DFT results

| formula | symmetry | case | functional | result |
|---|---|---|---|---|
| MnAlSi | I4mm | - | Boltzmann equation in r²SCAN | coherence fraction κ_C/(κ_P + κ_C) at room temperature from r2SCAN BTE calculations 0.35 %; ratio of maximum to minimum directional lattice thermal conductivity at room temperature from the Boltzmann transport equation with the r2SCAN functional 1.16; lowest directional κ_L at room temperature (r2SCAN, phonon BTE) 32.18 W m⁻¹ K⁻¹; mean relative phonon linewidth at room temperature (BTE, r2SCAN) 0.50 %; κ_l,avg at room temperature (r²SCAN) 35.64 W m⁻¹ K⁻¹ |
| CuPdPt2O4 | P2/m | - | r²SCAN+U | bulk modulus 185 GPa |
| RuP4 (ruthenium tetraphosphide) | C2/c | (102) surface | r2SCAN meta-GGA | surface energy γ 1.27 J/m^2 |
| Ba2C6N | P-3m1 | - | r2SCAN meta-GGA | bandwidth of hyperbolic dispersion 0.64 eV; chroma √(a*² + b*²) 18; L* value 45; a* (CIE 1976 L*a*b*) 16; colour coordinate b* -8; minimum plasma energy over polarizations 1.71 eV |